Calculated properties

crystal; symmetry; method; formation energy per atom [eV per atom]
Zn2LaSi2; P4/mmm; PET-OMAD-S (machine-learned potential); -0.4
Te4Sb3AsSe2; Cm; PET-OMat-S+D3(BJ) (machine-learned potential); -0.2